DFT results

crystal; space group; functional; result
VO2F·H2O; Pc; hybrid DFT (HSE06); calculated Eg^dir 3.64 eV
Re2Se3S; P-1; hybrid DFT (HSE06); "calculated Eg^dir 1.89 eV; calculated band gap with SOC 1.62 eV"
Al2Ge5O13; P-1; hybrid DFT (HSE06); calculated Eg^dir 4.32 eV
Li4MoO5; P-1; hybrid DFT (HSE06); calculated Eg^dir 4.23 eV